Calculated properties

| compound | symmetry | system | functional | density of states N(E) averaged over approximately EF ± 0.4 eV [states/eV per atom] |
|---|---|---|---|---|
| RhPt4Cu7 | P-3m1 | Al substituting for Pt (site 2 of 2), 25% Al | hybrid DFT (HSE06) | 0.394 |
| Ti4Ag4Cu4Al3Ga | P-43m | - | DFT (LDA) | 0.610 |